formula	symmetry	functional	largest persistent d-electron local moment in the paramagnet [Bohr magnetons]	largest equal-time local magnetic moment of any d shell [Bohr magnetons]	quasiparticle mass renormalisation
V5Pd7	C2/m	PBEsol+DMFT	0.811	2.138	1.557